Simulation summary

formula, space group, case, functional, remark, surface energy γ [J/m^2]
Sc4Pd2AgIn, R-3m, "(10-10) surface, 5.5 Å film", DFT (PBEsol), -, 1.39
(001) monoclinic RhCo surface, C2/m, 4.3 Å film, DFT (PBEsol), -, 2.74
(100) tetragonal Sc₂In₃ surface, P4/m, 3.5 Å film, r2SCAN+D3(BJ), -, 1.28
La3Pt2In3, P-62m, "(10-10) surface, 20.2 Å film", hybrid DFT (HSE06), doubtful: it includes the strain energy of another functional's geometry, 1.13
(100) tetragonal SrPdSi₃ surface, I4mm, 8.5 Å film, HSEsol, doubtful: it includes the strain energy of another functional's geometry, 0.99
(010) monoclinic Y₃GeTe₂ surface, C2/m, 6.3 Å film, PET-OMat-S (machine-learned potential), -, 1.24
(010) monoclinic SrBiO₂Cl surface, P2₁/m, 4.2 Å film, MACE-MPA-0 (machine-learned potential), -, 0.45
(112̄0) Zr₂PbC MAX phase surface, -, 5.1 Å film, vdW-DF, doubtful: it includes the strain energy of another functional's geometry, 1.74
Pt4NiAu, P4/mmm, "(110) surface, 7.8 Å film", PET-OMat-S (machine-learned potential), -, 1.77
Ru2PtCuAl2, Cmmm, "(010) surface, 12.6 Å film", hybrid DFT (HSE06), doubtful: it includes the strain energy of another functional's geometry, 2.63
(112̄0) rhombohedral Cr₂AlC surface, R3m, 8.4 Å film, PET-OMat-S (machine-learned potential), -, 2.63
TiRh4Al5, P4/mmm, "(110) surface, 4.2 Å film", r2SCAN+SOC, doubtful: it includes the strain energy of another functional's geometry, 2.04